Relaxed structures from a DFT study of Ge on Si's site near the interface of pseudomorphic Si0.5Ge0.5 on Si(001)

They can include metastable forms and reference structures, such as a clean host or a free molecule. Learned potentials proposed many of the starting structures, and made any amorphous part.

A periodic cell (Ge61Si179), relaxed in r2SCAN:
240
Lattice="12.174 0 0 0 12.174 0 0 0 33.1968" pbc="T T T"
Ge 7.907 0.597 0.704
Si 11.586 1.82 0.69
Si 3.042 3.024 0.744
Si 6.672 4.267 0.686
Ge 10.343 5.473 0.681
Ge 1.832 6.673 0.73
Si 5.464 7.966 0.702
Ge 9.115 9.164 0.715
Ge 0.625 10.313 0.714
Si 4.266 11.574 0.739
Ge 0.022 0.023 2.123
Si 3.651 1.209 2.124
Ge 7.248 2.454 2.12
Ge 10.993 3.63 2.112
Si 2.412 4.819 2.123
Ge 6.073 6.111 2.066
Ge 9.783 7.319 2.141
Si 1.226 8.499 2.136
Si 4.891 9.764 2.108
Si 8.479 10.963 2.137
Si 1.86 0.616 3.524
Si 5.443 1.794 3.527
Ge 9.124 3.045 3.531
Si 0.623 4.261 3.53
Ge 4.227 5.478 3.51
Ge 7.897 6.732 3.536
Si 11.633 7.882 3.528
Ge 3.055 9.152 3.519
Si 6.68 10.365 3.52
Ge 10.316 11.559 3.517
Si 6.078 0.001 4.908
Ge 1.221 2.43 4.949
Ge 4.86 3.622 4.95
Si 0.021 6.068 4.896
Si 3.645 7.308 4.909
Si 7.284 8.565 4.904
Ge 10.99 9.704 4.913
Si 2.464 11.006 4.912
Ge 9.722 1.214 4.997
Ge 8.494 4.875 4.971
Si 7.848 0.62 6.333
Ge 1.841 6.664 6.317
Ge 5.471 7.907 6.295
Ge 9.119 9.094 6.327
Ge 0.642 10.421 6.338
Si 4.263 11.6 6.283
Si 11.573 1.819 6.378
Si 3.034 3.059 6.368
Si 6.683 4.223 6.358
Ge 10.391 5.481 6.352
Ge 3.655 1.219 7.747
Si 7.261 2.418 7.72
Si 10.989 3.629 7.728
Si 2.461 4.853 7.75
Ge 1.201 8.527 7.739
Ge 4.85 9.781 7.703
Ge 8.547 10.991 7.726
Si 0.006 0.042 7.786
Ge 6.08 6.055 7.755
Si 9.718 7.283 7.76
Si 5.482 1.868 9.146
Ge 9.127 3.019 9.079
Si 7.919 6.697 9.124
Ge 6.698 10.372 9.15
Si 10.379 11.553 9.14
Si 1.818 0.624 9.16
Ge 0.626 4.243 9.157
Si 4.244 5.447 9.151
Ge 11.525 7.907 9.18
Ge 3.033 9.156 9.178
Ge 9.736 1.186 10.549
Si 4.834 3.645 10.535
Ge 8.514 4.874 10.515
Si 2.402 11.002 10.534
Ge 6.106 0.065 10.573
Si 1.264 2.421 10.57
Si 0.033 6.081 10.56
Ge 3.659 7.268 10.578
Ge 7.312 8.501 10.562
Si 10.915 9.757 10.551
Ge 10.37 5.495 11.941
Ge 0.585 10.37 11.932
Ge 4.214 11.607 11.948
Si 7.934 0.623 12.004
Ge 11.602 1.81 11.965
Si 3.051 3.052 11.955
Ge 6.667 4.225 11.95
Si 1.821 6.642 11.962
Si 5.49 7.888 11.963
Si 9.123 9.187 11.954
Si 3.647 1.262 13.349
Ge 1.217 8.49 13.333
Ge 4.886 9.731 13.334
Si 7.332 2.427 13.371
Ge 10.958 3.658 13.402
Si 2.434 4.853 13.358
Ge 6.059 6.082 13.403
Ge 9.692 7.345 13.357
Si 8.558 10.984 13.351
Si 12.158 12.157 13.381
Ge 1.827 0.62 14.737
Ge 5.481 1.834 14.768
Si 9.1 3.067 14.771
Si 0.635 4.278 14.753
Si 4.215 5.456 14.785
Si 7.907 6.669 14.781
Ge 11.542 7.952 14.794
Ge 3.062 9.082 14.784
Ge 6.732 10.383 14.762
Si 10.355 11.562 14.751
Si 6.083 0.007 16.187
Ge 9.724 1.222 16.152
Ge 1.217 2.47 16.183
Si 4.863 3.673 16.167
Si 8.515 4.869 16.157
Ge 0.011 6.074 16.183
Si 3.655 7.254 16.186
Ge 7.315 8.498 16.183
Si 10.943 9.79 16.18
Ge 2.441 10.954 16.192
Si 6.69 4.271 17.526
Si 10.322 5.463 17.548
Si 7.888 0.605 17.557
Si 11.553 1.835 17.567
Si 3.075 3.06 17.562
Si 1.848 6.699 17.573
Si 5.455 7.896 17.558
Si 9.153 9.145 17.562
Si 0.581 10.358 17.563
Si 4.287 11.573 17.567
Si 12.166 0.011 18.923
Si 3.659 1.226 18.917
Si 7.295 2.446 18.902
Si 10.943 3.657 18.922
Si 2.444 4.871 18.929
Si 6.087 6.081 18.914
Si 9.747 7.304 18.908
Si 1.215 8.528 18.913
Si 4.868 9.733 18.916
Si 8.515 10.96 18.918
Si 1.827 0.616 20.275
Si 5.478 1.838 20.277
Si 9.119 3.048 20.275
Si 0.606 4.262 20.275
Si 4.267 5.48 20.288
Si 7.914 6.697 20.267
Si 11.571 7.905 20.274
Si 3.038 9.14 20.277
Si 6.694 10.342 20.279
Si 10.339 11.572 20.28
Si 6.082 0.005 21.63
Si 9.733 1.226 21.637
Si 1.214 2.437 21.638
Si 4.871 3.656 21.648
Si 8.519 4.875 21.637
Si 0.003 6.085 21.642
Si 3.652 7.312 21.638
Si 7.303 8.515 21.635
Si 10.958 9.736 21.628
Si 2.432 10.964 21.64
Si 7.9 0.634 22.983
Si 11.562 1.827 23
Si 3.04 3.047 23.001
Si 6.695 4.272 23.005
Si 10.349 5.473 22.999
Si 1.827 6.698 23.001
Si 5.477 7.918 23.001
Si 9.14 9.102 22.98
Si 0.604 10.35 22.998
Si 4.26 11.572 22.999
Si 0.004 0.004 24.362
Si 3.653 1.223 24.361
Si 7.303 2.445 24.362
Si 10.958 3.651 24.363
Si 2.434 4.873 24.363
Si 6.083 6.094 24.365
Si 9.74 7.296 24.362
Si 1.211 8.523 24.36
Si 4.86 9.742 24.36
Ge 8.52 10.955 24.363
Si 1.829 0.615 25.72
Si 5.479 1.829 25.721
Si 9.132 3.043 25.724
Si 0.607 4.266 25.724
Si 4.259 5.478 25.724
Si 7.912 6.696 25.725
Si 11.562 7.916 25.724
Si 3.036 9.132 25.719
Si 6.666 10.338 25.743
Si 10.371 11.575 25.745
Si 6.079 0.003 27.087
Si 9.742 1.223 27.095
Si 1.218 2.441 27.084
Si 4.871 3.652 27.085
Si 8.521 4.867 27.086
Si 12.171 6.091 27.088
Si 3.646 7.306 27.08
Si 7.299 8.516 27.091
Si 10.958 9.74 27.094
Si 2.433 10.961 27.079
Si 7.908 0.608 28.445
Si 3.045 3.048 28.445
Si 6.695 4.256 28.449
Si 10.346 5.479 28.448
Si 1.825 6.702 28.448
Si 5.471 7.904 28.444
Si 9.124 9.134 28.449
Si 0.614 10.353 28.446
Si 4.254 11.569 28.445
Si 11.571 1.833 28.451
Si 0.011 0.005 29.808
Si 3.647 1.22 29.807
Si 7.298 2.429 29.813
Si 10.96 3.655 29.813
Si 2.439 4.875 29.807
Si 6.078 6.08 29.808
Si 9.729 7.304 29.807
Si 1.22 8.532 29.808
Si 4.867 9.735 29.795
Si 8.517 10.962 29.811
Si 1.834 0.608 31.181
Si 5.465 1.828 31.175
Si 9.13 3.038 31.166
Si 0.62 4.257 31.168
Si 4.258 5.479 31.181
Si 7.898 6.696 31.167
Si 11.56 7.92 31.155
Si 3.05 9.134 31.168
Si 6.683 10.349 31.161
Si 10.355 11.574 31.158
Si 9.765 1.222 32.529
Si 1.234 2.436 32.544
Si 4.845 3.647 32.548
Si 8.485 4.856 32.515
Si 0.006 6.093 32.498
Si 3.668 7.318 32.533
Si 7.278 8.524 32.522
Si 10.954 9.747 32.508
Si 2.471 10.959 32.539
Si 6.055 12.165 32.524

A periodic cell (Ge61Si179, charge +1, net moment 1 μB), relaxed in r2SCAN:
240
Lattice="12.174 0 0 0 12.174 0 0 0 33.1968" pbc="T T T"
Ge 7.906 0.599 0.698
Si 11.587 1.823 0.684
Si 3.042 3.026 0.74
Si 6.672 4.269 0.681
Ge 10.343 5.475 0.675
Ge 1.831 6.676 0.724
Si 5.463 7.968 0.697
Ge 9.114 9.166 0.708
Ge 0.624 10.315 0.707
Si 4.264 11.576 0.734
Ge 0.02 0.027 2.118
Si 3.648 1.212 2.12
Ge 7.246 2.457 2.116
Ge 10.992 3.635 2.108
Si 2.41 4.823 2.119
Ge 6.07 6.113 2.061
Ge 9.781 7.322 2.136
Si 1.223 8.503 2.131
Si 4.888 9.767 2.104
Si 8.475 10.966 2.133
Si 1.859 0.617 3.518
Si 5.442 1.795 3.522
Ge 9.125 3.045 3.524
Si 0.624 4.262 3.525
Ge 4.228 5.479 3.505
Ge 7.897 6.731 3.53
Si 11.632 7.883 3.521
Ge 3.053 9.152 3.513
Si 6.678 10.365 3.514
Ge 10.315 11.561 3.509
Si 6.076 0.003 4.905
Ge 1.219 2.432 4.946
Ge 4.858 3.624 4.947
Si 0.019 6.071 4.894
Si 3.642 7.311 4.906
Si 7.281 8.567 4.901
Ge 10.986 9.707 4.909
Si 2.461 11.008 4.909
Ge 9.72 1.217 4.995
Ge 8.492 4.877 4.97
Si 7.848 0.619 6.328
Ge 10.392 5.479 6.348
Ge 1.843 6.662 6.314
Ge 5.471 7.905 6.29
Ge 9.119 9.091 6.321
Ge 0.641 10.419 6.333
Si 4.263 11.598 6.278
Si 11.574 1.817 6.373
Si 3.035 3.057 6.364
Si 6.684 4.222 6.354
Ge 3.655 1.219 7.746
Si 7.262 2.419 7.721
Si 10.989 3.63 7.729
Si 2.461 4.853 7.75
Ge 1.201 8.527 7.738
Ge 4.848 9.781 7.702
Ge 8.545 10.991 7.725
Si 0.004 0.041 7.784
Ge 6.079 6.057 7.754
Si 9.717 7.284 7.759
Si 5.484 1.863 9.144
Ge 9.13 3.016 9.077
Si 4.247 5.443 9.148
Si 7.921 6.693 9.121
Ge 6.699 10.366 9.146
Si 10.38 11.549 9.137
Si 1.819 0.62 9.157
Ge 0.63 4.239 9.155
Ge 11.528 7.903 9.178
Ge 3.035 9.151 9.177
Si 4.836 3.642 10.537
Ge 8.517 4.873 10.519
Si 2.402 11 10.535
Ge 6.106 0.062 10.575
Ge 9.737 1.185 10.551
Si 1.266 2.417 10.571
Si 0.036 6.079 10.562
Ge 3.662 7.265 10.579
Ge 7.313 8.499 10.564
Si 10.915 9.756 10.552
Ge 10.376 5.489 11.941
Ge 0.588 10.364 11.931
Ge 4.217 11.6 11.947
Si 7.936 0.616 12.002
Ge 11.607 1.803 11.964
Si 3.055 3.046 11.955
Ge 6.671 4.22 11.95
Si 1.826 6.637 11.962
Si 5.494 7.882 11.963
Si 9.127 9.18 11.954
Ge 1.221 8.486 13.336
Ge 4.888 9.726 13.337
Si 3.65 1.258 13.351
Si 7.335 2.422 13.373
Ge 10.962 3.654 13.405
Si 2.438 4.848 13.36
Ge 6.063 6.079 13.407
Ge 9.696 7.341 13.361
Si 8.56 10.979 13.354
Si 12.16 12.153 13.384
Ge 1.832 0.614 14.737
Ge 5.486 1.828 14.769
Si 9.105 3.059 14.771
Si 0.642 4.27 14.753
Si 4.221 5.45 14.786
Si 7.913 6.663 14.783
Ge 11.548 7.945 14.796
Ge 3.067 9.076 14.786
Ge 6.737 10.376 14.764
Si 10.359 11.555 14.752
Si 6.087 0.003 16.188
Ge 9.729 1.217 16.154
Ge 1.223 2.465 16.186
Si 4.869 3.669 16.169
Si 8.521 4.863 16.159
Ge 0.016 6.068 16.185
Si 3.661 7.25 16.189
Ge 7.319 8.493 16.186
Si 10.947 9.784 16.182
Ge 2.445 10.95 16.195
Si 6.697 4.266 17.527
Si 10.328 5.457 17.549
Si 7.894 0.6 17.558
Si 11.559 1.83 17.568
Si 3.082 3.054 17.562
Si 1.854 6.694 17.574
Si 5.462 7.891 17.56
Si 9.159 9.139 17.564
Si 0.586 10.352 17.564
Si 4.293 11.567 17.569
Si 12.171 0.006 18.924
Si 3.664 1.221 18.918
Si 7.3 2.441 18.903
Si 10.949 3.652 18.922
Si 2.449 4.867 18.93
Si 6.092 6.077 18.915
Si 9.752 7.299 18.909
Si 1.219 8.524 18.914
Si 4.873 9.729 18.918
Si 8.52 10.956 18.919
Si 1.832 0.612 20.275
Si 5.483 1.834 20.277
Si 9.125 3.045 20.274
Si 0.612 4.258 20.276
Si 4.273 5.477 20.288
Si 7.92 6.694 20.268
Si 11.577 7.901 20.274
Si 3.044 9.136 20.277
Si 6.7 10.339 20.28
Si 10.345 11.568 20.281
Si 6.086 0.002 21.63
Si 9.737 1.223 21.636
Si 1.219 2.434 21.638
Si 4.875 3.653 21.647
Si 8.524 4.872 21.637
Si 0.007 6.082 21.642
Si 3.656 7.309 21.638
Si 7.307 8.512 21.635
Si 10.962 9.732 21.628
Si 2.436 10.961 21.639
Si 7.905 0.633 22.983
Si 11.567 1.825 22.999
Si 3.045 3.046 23
Si 6.7 4.27 23.004
Si 10.353 5.471 22.999
Si 1.832 6.696 23
Si 5.481 7.917 23
Si 9.144 9.102 22.981
Si 0.609 10.348 22.997
Si 4.265 11.57 22.998
Si 0.007 0.002 24.361
Si 3.656 1.222 24.359
Si 7.306 2.443 24.361
Si 10.96 3.65 24.361
Si 2.437 4.871 24.361
Si 6.086 6.092 24.364
Si 9.742 7.295 24.361
Si 1.213 8.522 24.359
Si 4.862 9.74 24.358
Ge 8.522 10.954 24.363
Si 1.833 0.616 25.719
Si 5.483 1.829 25.719
Si 9.136 3.043 25.723
Si 0.611 4.267 25.722
Si 4.262 5.479 25.723
Si 7.915 6.696 25.723
Si 11.564 7.916 25.723
Si 3.038 9.132 25.717
Si 6.668 10.338 25.742
Si 10.375 11.576 25.744
Si 6.08 0.004 27.086
Si 9.743 1.223 27.093
Si 1.219 2.442 27.081
Si 4.872 3.652 27.082
Si 8.522 4.868 27.084
Si 12.173 6.092 27.085
Si 3.648 7.306 27.078
Si 7.3 8.516 27.089
Si 10.959 9.741 27.091
Si 2.435 10.961 27.077
Si 7.91 0.61 28.443
Si 11.572 1.835 28.448
Si 3.046 3.049 28.442
Si 6.697 4.258 28.446
Si 10.348 5.48 28.445
Si 1.826 6.703 28.445
Si 5.473 7.905 28.442
Si 9.126 9.136 28.446
Si 0.615 10.354 28.443
Si 4.256 11.571 28.443
Si 0.011 0.008 29.805
Si 3.646 1.222 29.804
Si 7.298 2.431 29.809
Si 10.96 3.657 29.809
Si 2.439 4.877 29.803
Si 6.077 6.081 29.805
Si 9.729 7.306 29.803
Si 1.22 8.534 29.804
Si 4.866 9.737 29.792
Si 8.517 10.964 29.807
Si 1.835 0.61 31.178
Si 5.465 1.831 31.171
Si 9.131 3.04 31.162
Si 0.621 4.26 31.163
Si 4.259 5.481 31.177
Si 7.898 6.699 31.163
Si 11.56 7.922 31.151
Si 3.05 9.136 31.164
Si 6.683 10.352 31.157
Si 10.355 11.577 31.154
Si 9.764 1.225 32.525
Si 1.234 2.44 32.539
Si 4.843 3.65 32.544
Si 8.483 4.858 32.51
Si 0.004 6.096 32.494
Si 3.666 7.321 32.528
Si 7.275 8.526 32.518
Si 10.952 9.751 32.504
Si 2.47 10.962 32.535
Si 6.053 12.168 32.52

A periodic cell (Ge61Si179, charge +2), relaxed in r2SCAN:
240
Lattice="12.174 0 0 0 12.174 0 0 0 33.1968" pbc="T T T"
Ge 7.907 0.6 0.696
Si 11.588 1.825 0.68
Si 3.044 3.028 0.738
Si 6.673 4.27 0.678
Ge 10.344 5.476 0.671
Ge 1.832 6.677 0.721
Si 5.463 7.969 0.694
Ge 9.114 9.167 0.705
Ge 0.625 10.316 0.703
Si 4.265 11.577 0.732
Ge 0.019 0.03 2.116
Si 3.647 1.214 2.118
Ge 7.244 2.46 2.115
Ge 10.992 3.638 2.107
Si 2.409 4.827 2.117
Ge 6.068 6.116 2.059
Ge 9.779 7.325 2.134
Si 1.221 8.506 2.128
Si 4.886 9.768 2.102
Si 8.473 10.969 2.132
Si 1.859 0.617 3.515
Si 5.442 1.795 3.519
Ge 9.126 3.045 3.519
Si 0.626 4.263 3.523
Ge 4.23 5.48 3.502
Ge 7.898 6.73 3.526
Si 11.632 7.883 3.517
Ge 3.053 9.152 3.51
Si 6.678 10.366 3.512
Ge 10.315 11.562 3.504
Si 6.075 0.005 4.906
Ge 1.218 2.434 4.946
Ge 4.857 3.626 4.947
Si 0.018 6.074 4.893
Si 3.64 7.313 4.905
Si 7.278 8.569 4.901
Ge 10.983 9.71 4.907
Si 2.459 11.009 4.908
Ge 9.719 1.22 4.995
Ge 8.491 4.879 4.969
Si 7.848 0.619 6.326
Ge 10.393 5.478 6.345
Ge 1.844 6.662 6.312
Ge 5.471 7.905 6.289
Ge 9.119 9.091 6.318
Ge 0.64 10.417 6.33
Si 4.262 11.598 6.276
Si 11.574 1.816 6.371
Si 3.035 3.056 6.362
Si 6.684 4.221 6.352
Ge 3.654 1.22 7.747
Si 7.261 2.422 7.723
Si 10.989 3.632 7.73
Ge 1.199 8.529 7.738
Ge 4.845 9.783 7.703
Ge 8.543 10.993 7.726
Si 0.003 0.041 7.785
Si 2.46 4.855 7.75
Ge 6.078 6.059 7.754
Si 9.715 7.285 7.759
Si 5.485 1.862 9.143
Ge 9.131 3.016 9.077
Si 4.248 5.441 9.148
Si 7.922 6.691 9.12
Ge 6.698 10.364 9.145
Si 10.379 11.548 9.135
Si 1.819 0.619 9.155
Ge 0.631 4.238 9.155
Ge 11.529 7.902 9.177
Ge 3.035 9.15 9.176
Si 4.836 3.643 10.539
Ge 8.516 4.875 10.523
Si 2.4 11.001 10.537
Ge 6.103 0.062 10.577
Ge 9.735 1.187 10.553
Si 1.265 2.418 10.573
Si 0.036 6.081 10.564
Ge 3.661 7.266 10.581
Ge 7.311 8.499 10.566
Si 10.912 9.758 10.554
Ge 10.378 5.487 11.943
Ge 0.588 10.362 11.931
Ge 4.217 11.597 11.948
Si 7.936 0.613 12.002
Ge 11.608 1.801 11.964
Si 3.056 3.045 11.955
Ge 6.673 4.218 11.952
Si 1.828 6.636 11.963
Si 5.495 7.88 11.965
Si 9.128 9.178 11.954
Ge 1.22 8.487 13.339
Ge 4.887 9.726 13.341
Si 3.649 1.258 13.354
Si 7.334 2.422 13.376
Ge 10.962 3.653 13.409
Si 2.438 4.848 13.363
Ge 6.063 6.079 13.41
Ge 9.695 7.341 13.364
Si 8.559 10.978 13.357
Si 12.159 12.153 13.388
Ge 1.834 0.611 14.739
Ge 5.487 1.826 14.77
Si 9.107 3.056 14.773
Si 0.644 4.267 14.755
Si 4.222 5.449 14.787
Si 7.915 6.66 14.785
Ge 11.55 7.942 14.798
Ge 3.068 9.074 14.789
Ge 6.739 10.373 14.766
Si 10.36 11.552 14.754
Si 6.086 0.002 16.191
Ge 9.728 1.216 16.157
Ge 1.223 2.464 16.19
Si 4.869 3.668 16.172
Si 8.521 4.862 16.162
Ge 0.016 6.066 16.188
Si 3.661 7.249 16.192
Ge 7.319 8.492 16.189
Si 10.946 9.782 16.185
Ge 2.444 10.95 16.199
Si 6.698 4.263 17.529
Si 7.896 0.597 17.559
Si 11.561 1.827 17.57
Si 3.084 3.052 17.564
Si 10.329 5.455 17.552
Si 1.856 6.691 17.576
Si 5.463 7.889 17.562
Si 9.161 9.136 17.566
Si 0.587 10.348 17.566
Si 4.294 11.564 17.571
Si 12.17 0.004 18.926
Si 3.663 1.219 18.92
Si 7.3 2.439 18.905
Si 10.949 3.65 18.925
Si 2.449 4.865 18.932
Si 6.093 6.075 18.917
Si 9.752 7.297 18.912
Si 1.219 8.521 18.916
Si 4.873 9.728 18.92
Si 8.519 10.954 18.921
Si 1.833 0.609 20.277
Si 5.484 1.831 20.279
Si 9.126 3.042 20.276
Si 0.613 4.256 20.277
Si 4.274 5.475 20.289
Si 7.921 6.692 20.27
Si 11.578 7.899 20.277
Si 3.045 9.134 20.279
Si 6.701 10.337 20.282
Si 10.346 11.565 20.282
Si 6.086 0 21.631
Si 9.736 1.221 21.637
Si 1.218 2.432 21.639
Si 4.874 3.652 21.648
Si 8.523 4.87 21.638
Si 0.007 6.081 21.643
Si 3.656 7.307 21.639
Si 7.308 8.511 21.637
Si 10.962 9.731 21.629
Si 2.436 10.959 21.64
Si 7.906 0.632 22.984
Si 11.567 1.824 23
Si 3.046 3.045 23.001
Si 6.701 4.269 23.004
Si 10.354 5.47 23
Si 1.833 6.695 23.001
Si 5.483 7.916 23.001
Si 9.146 9.101 22.982
Si 0.61 10.347 22.998
Si 4.266 11.569 22.999
Si 0.006 0.002 24.361
Si 3.656 1.221 24.359
Si 7.306 2.443 24.361
Si 10.96 3.649 24.361
Si 2.437 4.871 24.361
Si 6.086 6.092 24.363
Si 9.743 7.294 24.361
Si 1.213 8.521 24.359
Si 4.862 9.74 24.358
Ge 8.522 10.954 24.362
Si 1.833 0.616 25.719
Si 5.483 1.829 25.719
Si 9.136 3.043 25.723
Si 0.611 4.267 25.722
Si 4.263 5.479 25.722
Si 7.916 6.696 25.722
Si 11.565 7.916 25.723
Si 3.04 9.132 25.717
Si 6.671 10.339 25.741
Si 10.376 11.576 25.743
Si 6.08 0.005 27.084
Si 9.742 1.224 27.091
Si 1.218 2.442 27.08
Si 4.872 3.653 27.081
Si 8.522 4.869 27.083
Si 12.172 6.092 27.084
Si 3.647 7.307 27.077
Si 7.299 8.517 27.087
Si 10.959 9.741 27.09
Si 2.434 10.962 27.076
Si 7.91 0.611 28.442
Si 11.573 1.836 28.447
Si 3.047 3.05 28.441
Si 6.698 4.26 28.444
Si 10.349 5.482 28.444
Si 1.827 6.704 28.443
Si 5.474 7.907 28.44
Si 9.126 9.137 28.445
Si 0.616 10.355 28.442
Si 4.257 11.572 28.442
Si 0.01 0.01 29.803
Si 3.645 1.224 29.803
Si 7.297 2.433 29.808
Si 10.959 3.659 29.808
Si 2.438 4.879 29.801
Si 6.076 6.083 29.802
Si 9.728 7.308 29.801
Si 1.219 8.535 29.802
Si 4.866 9.739 29.79
Si 8.516 10.966 29.806
Si 11.561 7.924 31.148
Si 1.836 0.612 31.175
Si 5.466 1.833 31.169
Si 9.132 3.042 31.16
Si 0.622 4.261 31.161
Si 4.26 5.482 31.174
Si 7.899 6.701 31.161
Si 3.05 9.138 31.161
Si 6.684 10.354 31.156
Si 10.355 11.579 31.152
Si 9.762 1.228 32.523
Si 1.234 2.443 32.537
Si 4.842 3.652 32.542
Si 8.482 4.861 32.508
Si 0.003 6.099 32.491
Si 3.665 7.323 32.525
Si 7.273 8.529 32.516
Si 10.951 9.754 32.501
Si 2.469 10.964 32.532
Si 6.051 12.171 32.519
